ωB97M-V//ωB97X-D3(BJ) predicts that gaseous MoEtCl (name: chloro(ethyl)molybdenum) has a Mo 4d share of the extra electron's orbital in the rearranged anion of 47 %, a Mo 5s share of the extra electron's orbital in the rearranged anion of 42 %, a C 2p share of the extra electron's orbital in the rearranged anion of 7 % and a root-mean-square radius of the extra electron's orbital in the rearranged anion of 1.8 Å.